Simulation summary

Compound & Space group & System & Functional & Energy of formation [eV per atom] \\
\hline
Y$_{0.5}$Sc$_{0.5}$VO$_4$ & I4$_1$/a & disordered solid solution & r2SCAN & -3.18 \\